We ran r²SCAN on O_N in FeBa₃N₃ (No. 176) (1 in every 12 substituted) (remark: doubtful: it includes the strain energy of another functional's geometry) and found that its substitution energy is -2.70 eV.
We ran r²SCAN on Pd substituting for Ni in Ni3C (R-3c) (1 in 24) and found that its substitution energy is 0.49 eV.